Computed values

Ca2Pb3As3O12Br (P63/m) was studied in DFT-PBEsol, where its enthalpy of formation equals -1.77 eV/atom. A (110) slab of Ba₂ZnIn intermetallic (thickness: approx. 14 Å) was studied in DFT-r2SCAN, where its vacuum work function equals 2.57 eV. Within MACE-MPA-0 (machine-learned potential), a neutral tellurium antisite on the sulfur site (site 1 of 5) in Hf₃ZrS₅Te₃ (P3m1) (48-atom supercell, referenced to the pure elements) (remark: doubtful: it includes the strain energy of another functional's geometry) is found to have a defect formation energy of 1.27 eV. Al4GaP3As2 (Cm) was studied in DFT-PBEsol, where its enthalpy of formation equals -0.49 eV/atom. Lead on the strontium site in BaSrAg₂Te₂F₂ (P4mm) (1/4 substitution) was studied in r²SCAN+SOC (remark: doubtful: it includes the strain energy of another functional's geometry), where its ΔE_sub equals 4.27 eV. Gallium on the silicon site in Co₂AlSi₂ (cobalt aluminum silicide) (P-3m1) (1/18 substitution) was studied in DFT-r2SCAN, where its density of states within about 0.4 eV of the Fermi energy equals 0.362 states/eV per atom. Within r²SCAN+SOC, the (001) surface of Ta2Ru (I4/mmm) (4.8 Å film) is found to have a density of states within about 0.2 eV of the Fermi energy of 1.246 states/eV per atom. A neutral C interstitial in SnGe14C (P3m1) (48-atom cell) was studied in HSE12s, where its density of states within about 0.4 eV of the Fermi energy equals 0.052 states/eV per atom.